Task: estimate the vdW-DF-C09 result for Ir<sub>Rh</sub> (14-fold site) in Rh<sub>3</sub>NiAl<sub>4</sub> (#123) (1 in 12) (remark: doubtful: it includes the strain energy of another functional's geometry).
Answer: energy of substitution 0.17 eV